Calculated properties

When the Ti-decorated Σ3(112)/[11̄0] STGB in fcc-Ir (substituting for Ir, 5.52 solute atoms per nm²) is calculated with DFT (r2SCAN) (remark: the solute's site lies off the boundary plane), the nearest-neighbour Ti–Ir spacing (minimum) is 2.67 Å, the min. Ti-Ti interatomic distance, d_min is 2.72 Å, the net Bader charge of the Ti solute atom is 1.53 e and the segregation-induced normal expansion of the grain boundary, relative to the undecorated boundary is -0.01 Å.